DFT results

orthorhombic Sr2Sn [Pnma] / HSEsol / heat of formation: -0.7 eV per atom